Calculated properties

[HISS + transition-state theory with a kT/h prefactor] an O vacancy near the interface of SiO2 on Si(001), 0.1 Å into the Si from interface 1, total charge 0, reaction: Si-Si + HF → Si-F + H-Si (remark: one path at one site in one model; not checked against measurements): log10(k_f/s⁻¹) with zero-point energy correction at 125 °C = -6.3, log10(k_f/s⁻¹) with zero-point energy correction at 400 °C = 1.8, base-10 logarithm of the reverse rate constant (s⁻¹) including zero-point energy at 125 °C = -14.2, base-10 logarithm of the reverse rate constant (s⁻¹) including zero-point energy at 400 °C = -2.9
[r2SCAN] diamond-cubic Ge (Fd-3m), Ga on Ge's site next to P on Ge's site, in its lowest form at each charge: diagonal component of the isotropic elastic dipole tensor, P_11 = P_22 = P_33 (charge state 0, positive for lattice expansion) = -2.0 eV
[r2SCAN+rVV10] a single Co adatom on Al(111) with Ir in a quarter of its top layer (remark: this method missed its lab check on metal adatoms; a lower site may have been missed; probably depends on the cell's size; the added element's arrangement is assumed; one such structure, met by chance): atomic adsorption energy with respect to the isolated atom, once incorporated into or reconstructing the surface = -6.544 eV
[RPBE on r2SCAN geometries] W(110), with half a layer of O in threefold hollows (2×1), recoil ejection of W from the surface, kick along the outward normal to the W atom, which has 10 W-W and 1 W-O bonds to the surface and lies 1.20 Å below the highest atom, 1.13 nm² cell at 0 K (remark: the same calculation in r2SCAN missed its lab check on differences between elements' cohesive energies; the free atom's calculated spin isn't the real one's): energy cost of removing a neutral tungsten atom with all atomic positions fixed = 9.16 eV
[rev-vdW-DF2] reaction TiI4* → TiI3* + I* on Al-terminated γ-TiAl(110) precovered with 19.0 Ti per nm², 1.37 nm² cell (remark: the surface itself rearranges; the layer rearranges into a lower form than its reference; DFT didn't follow the whole path): stretched Ti-I bond length in the TS geometry (bond breaking) = 3.24 Å, modulus of the imaginary harmonic frequency of the transition structure on a rigid slab = 16 cm-1, zero-point vibrational energy correction to the forward reaction barrier = -0.01 eV
[HSE06 on r2SCAN geometries] amorphous In-Zn oxide (In:Zn = 1:3), O atom (bonded to 3 In and 1 Zn; 3.30 Å from the defect) at an O vacancy (charge +2; the missing O was bonded to 2 In and 2 Zn; nearest metals In at 2.4 Å, In at 2.5 Å, Zn at 2.5 Å, Zn at 2.9 Å and Zn at 2.9 Å) (remark: such values missed their lab check; a learned potential made the glass): nuclear quadrupole coupling constant C_Q of ¹⁷O = 2.82 MHz
[r2SCAN+rVV10] clean 2×1 Si(001) with all top-layer sites occupied by germanium, neutral N atom on Si's site, 2.36 nm² cell (remark: this method missed its lab check; includes a rearrangement of the surface): segregation energy from layer 9 to layer 2, negative if favorable = -1.02 eV, segregation energy from the ninth to the third atomic layer (between the dimer rows), negative if favourable = -0.03 eV, energy change on moving the atom from the ninth to the third layer, beneath a dimer row = -1.18 eV, fourth-layer segregation energy between the dimer rows, referenced to the ninth layer, negative if favourable = -0.08 eV, fourth-layer segregation energy under a dimer row, referenced to the ninth layer, negative if favourable = -1.31 eV, ΔE(9→6), negative when favorable = -0.05 eV
[PBEsol] cubic BN, S(i) center, in the lowest form on its migration path (remark: not checked against measurements): algebraically smallest eigenvalue of P_ij, the elastic dipole tensor, in the 0 charge state (positive if the crystal expands) = 33.6 eV, middle principal value of the elastic dipole tensor P_ij at q = 0 (positive = expands the crystal) = 38.3 eV, largest principal value of the elastic dipole tensor in charge state 0 (positive for lattice expansion) = 68.5 eV
[RPBE] B interstitial at the Σ5 (210)[001] symmetric tilt GB in fcc Cu, one B atom per 0.14 nm² of boundary, pulled along its normal at 0 K with the lateral lattice held, 30-site bicrystal 3.6 Å across at its narrowest with boundaries 12 Å apart (remark: not checked against measurements; usually a few % past an instability): theoretical strength σ_th (maximum normal stress in tension) = 16.4 GPa
[optB86b-vdW on r2SCAN geometries] orthorhombic RhSi (Pnma, #62), Ta solute, rich limits set by the pure elements or spontaneous vacancies, ignoring other compounds (remark: not checked against measurements): Q_int (equilibrium, Rh-rich, from the most stable site) = 4.26 eV, Q_int (equilibrium, Si-rich, from the most stable site) = 4.43 eV
[r2SCAN with half a core hole] Ga-Zn-O in the amorphous phase (Ga:Zn at. ratio 5:1), O atom (neighbours Ga at 1.83 Å (which has 4 O), Ga at 1.85 Å (4 O), Zn at 2.04 Å (4 O)), defect-free, quenched sample 2, 1 eV broadening, energy scale calibrated to ZnO's measured peak (remark: such values missed their lab check; a learned potential made the glass): O K-edge onset energy (σ = 0.25 Mb) = 532.57 eV, spectral centroid E_c of the oxygen K-edge absorption in the range 528 to 548 eV = 539.26 eV, location of the 1st of 3 maxima in the O K-edge absorption cross-section = 535.4 eV, energy position of oxygen K-edge XANES peak 2 of 3 = 540.7 eV, O K-edge absorption peak energy (3rd of 3 peaks) = 544.3 eV
[r2SCAN+rVV10] Pt(MeCp)Me3 adsorbed on bare hexagonal La2O3(0001), coverage 0.83 per nm², intact (remark: not checked against measurements): E_ad (negative values indicate attraction to the surface) = -0.81 eV
[DD-PBE0 on HSE06 geometries] wurtzite GaN, nearest-neighbor Mn(Ga)–V(N) pair, charge -1, spin 2, about C1 symmetry, nucleus: Ga with 3 N at 1.95 to 1.98 Å, 2.83 Å from the atom with the most spin (remark: may be spin-contaminated): nuclear quadrupole coupling constant (NQCC) of gallium-69 = 19.8 MHz, local spin population from Voronoi analysis = -0.039 electrons
[harmonic transition-state theory on r2SCAN+rVV10//rev-vdW-DF2] dissociation of adsorbed SiH3N(CH3)2 into adsorbed SiH2N(CH3)2 and H on O-covered, Si-terminated tetragonal WSi2(112) (12.9 O nm⁻²), 1.24 nm² cell (remark: the same calculation in rev-vdW-DF2 missed its lab check on clean surfaces' barriers; the surface itself rearranges; may include a further rebuilding of the surface; any barrier to entering the layer is left out; may be too fast, as any rise to the separated fragments isn't counted): log10(s_r) at 300 °C, with s_r the reactive sticking coefficient without blocking by the layer = -4.3
[HSE06-D3(BJ)//r2SCAN+rVV10] clean InP(110), reaction As (adatom) + P (top layer) → As (top layer) + P (adatom) (an adatom's exchange into the top layer), 1.47 nm² cell (remark: not checked against measurements): activation energy barrier (E_a) = 0.67 eV, barrier for the reverse reaction = 0.52 eV
[ωB97M-V//ωB97X-D3(BJ)] gaseous Co(tBu-dad)2, name: bis(1,4-di-tert-butyl-1,4-diazabutadiene)cobalt (remark: the quartet is spin-contaminated, so the true gap may differ much; spin-contaminated): E_elec(S = 3/2) − E_elec(S = 1/2) = 0.29 eV
[r2SCAN with a full core hole] In-Zn-O in the amorphous phase (In:Zn at. ratio 1:1), O atom (neighbours Zn at 2.03 Å (which has 4 O), In at 2.18 Å (4 O), In at 2.42 Å (5 O), In at 2.42 Å (6 O); 2.07 Å from the defect) at an O vacancy (charge +2; the missing O was bonded to 1 In and 2 Zn; nearest metals Zn at 2.0 Å, Zn at 2.1 Å, In at 2.2 Å, Zn at 3.4 Å and Zn at 3.6 Å) (remark: such values missed their lab check; a learned potential made the glass): defect-induced shift of the same atom's O K-edge onset = -1.15 eV, O K-edge XAS centroid shift vs. the same atom in the defect-free structure = -0.72 eV
[HSE06 ΔSCF on r2SCAN+rVV10 geometries] amorphous HfO2 with 6.7 OH per nm², surface O atom (bonded to H and Hf, and to Hf of the adsorbate; 0.1 Å above the adsorbate-free surface's top heavy atom) beside reacted Hf(NEtMe)4 (turned into C12H33HfN4 (with H from the slab, on O)), coverage 0.42 per nm² (remark: its lab check passed, but had no case like this; one small patch, and a learned potential made the glass; other products may be lower): O 1s binding energy (referenced to the vacuum level of the adsorbate-free surface, calibrated to one measured line) = 536.07 eV, ΔE_B(O 1s) relative to the substrate line = 1.72 eV
[RPBE on rescaled r2SCAN geometries] cubic Mo (Im-3m, #229), interstitial H paired with F sitting off-centre in the Mo vacancy, 108-site supercell (remark: not checked against measurements; may include binding to the vacancy beside F; the interaction reaches far, so further shells and periodic images may matter; only an order of magnitude, with no vibrational entropy): common logarithm of the equilibrium pair formation constant at 100 °C (pairs over the product of unbound solutes, each normalised per host atom, at infinite dilution) = 12.1, common logarithm of the equilibrium pair formation constant at 400 °C (pairs over the product of unbound solutes, each normalised per host atom, at infinite dilution) = 6.7
[one-shot HSE06 on r2SCAN+rVV10 orbitals and geometries] unsupported 10-cation-layer slab model of the rutile (P42/mnm) GeO2 (001) surface, 2×2 cell, with 8 H2O taken up on each face per 78 Å² cell (remark: not checked against measurements): energy relative to bulk rutile (P42/mnm) and isolated H2O at 0 K = -48.9 meV per cation
[HSE06] zinc-blende ZnSe (F-43m, #216), Pb(Zn) center, net spin 0 μB at charge +2 and 1 μB at charge +1 (remark: such energies were too low in their lab check): vertical emission energy for radiative capture of an electron by the defect in charge state +2 = 1.56 eV, vertical electron photoionization energy of the defect in charge state +1 = 2.35 eV, vertical emission energy for radiative capture of a hole by the defect in charge state +1 = 0.07 eV, E_abs for hole photoemission to the valence band from q = +2 (vertical) = 0.86 eV
[r2SCAN] bcc–hcp heterophase boundary joining V(110) to Ru(0001), listed from the bottom up, strained by up to 2.5%, close-packed rows parallel (remark: an idealized interface): Q_Bader/A of the lower V = 6.1 e/nm², net sheet charge density of the upper Ru (Bader partitioning) = -6.1 e/nm²
[r2SCAN] Ti_Rh substitutional defect at the coincidence interface between RhAl(110) and O-terminated SiO2(0001) (α-quartz), one solute atom per 1.25 nm², matched at 10:6 surface cells, rotated by 0°, SiO2 strained by 0.9% and -1.1% (remark: not checked against measurements; an idealized interface, with no sites tried inside the SiO2; the partner has distorted): minimum segregation energy over all sites, relative to a substitutional site in bulk RhAl (negative if bound) = -4.85 eV
[HISS] diamond cubic Si (Fd-3m), As on Si's site next to Sb on Si's site, net spin 1 μB at charge +1 and 0 μB at charge 0 (remark: it has rearranged away from the named sites; the pair isn't bound at some charges; such values missed their lab check): Franck–Condon energy E_FC in final charge state +1, from the ground-state geometry of initial charge state 0 = 0.76 eV
[r2SCAN] Co→Rh substitution (Co in place of Rh) at the Σ3 (112)[1-10] symmetric tilt GB in CsCl-structure RhAl, one solute atom per 0.87 nm² (remark: not checked against measurements): change in ideal work of separation per segregant atom, Rice-Wang thermodynamic model, segregant at its most favourable site on either fracture surface (negative if embrittling) = 0.26 eV, segregation-induced change in ideal work of fracture per unit area, solute at its most stable site on either fracture surface = 0.05 J m⁻², FS segregation energy of the solute from a substitutional site in bulk RhAl, minimum-energy site on either fracture surface (negative = bound) = 0.09 eV
[CCSD(T) with a fixed core hole on r2SCAN+rVV10 geometries] gaseous propane (C3H8), C atom (bonded to 3 H and C; one of 2 alike), isolated molecule: C 1s BE shift from C with 4 bonded H neighbors in CH4 vapor = -0.30 eV
[LAK on r2SCAN geometries] F-43m AlP with [Zn_Al] = 1.5×10²¹ cm⁻³ (6.25% of Al sites), periodic array of neutral dopants, at the undoped r2SCAN lattice, no spin-orbit coupling (remark: not checked against measurements): number of delocalised holes introduced per dopant = 1
[rev-vdW-DF2] reaction Ir(CH2CHCHCH2)(Cp)* → Ir(CH2CHCCH2)(Cp)* + H* on Ir(111) precovered with 5.6 CO per nm², 1.61 nm² cell (remark: this method missed its lab check on clean surfaces' barriers; the barrier may be too low, as DFT didn't follow the whole path; any barrier to entering the layer is left out; the saddle is mainly another motion than the bond's breaking): E_TS − E(gas-phase reactant) = -0.70 eV
[PBEsol] Ce-doped polar orthorhombic Hf0.5Zr0.5O2 (Pca2₁) with Ce on 12.5% of cation sites, (001) film at +2% biaxial strain, one quasi-random Hf14Zr14Ce4O64 cell, lowest unconstrained path found for polarization reversal in 32 formula units (remark: not checked against measurements; the path passes a structure below both polar states): ΔE_sw (switching barrier) = 11.4 meV per formula unit
[HSE06] 4H-SiC, nearest-neighbor Cl(C)–Ti(Si) pair, 4H polytype, charge -1, spin 1, on the quasi-cubic site of C and the quasi-cubic site of Si, about Cs symmetry, nucleus: Si with 4 C at 1.81 to 1.91 Å, 3.17 Å from the atom with the most spin, mean of 2 alike (remark: the isotropic part lacks core polarization): A_iso(²⁹Si) = -7.62 MHz, ²⁹Si anisotropic HFCC A_aniso (A∥ = A_iso + 2A_aniso) = -0.55 MHz
[one-shot HSE06 on r2SCAN+rVV10 orbitals and geometries] substrate-free cubic CeO2 film (Fm-3m fluorite phase, (111) orientation, 5 cation layers), in-plane lattice relaxed, with areas as cut, bare (remark: not checked against measurements): surface energy σ (mean of both faces) = 0.69 J m⁻², relative energy with respect to bulk fluorite (Fm-3m) = 219.2 meV per cation
[harmonic transition-state theory on RPBE//rev-vdW-DF2] F transfer from Al(CH3CH(CH2)CH3)3F* to the Al/Ru-terminated RuAl(110) surface to give Al(CH3CH(CH2)CH3)3* and F*: log₁₀ of the forward rate constant k_f (s⁻¹) at 200 °C = 3.5, log₁₀ of the forward rate constant k_f (s⁻¹) at 300 °C = 5.0, log₁₀ of the forward rate constant k_f (s⁻¹) at 400 °C = 6.1, common logarithm of the rate constant of the back reaction in s⁻¹ per site, at 300 °C and unit coverages = 4.7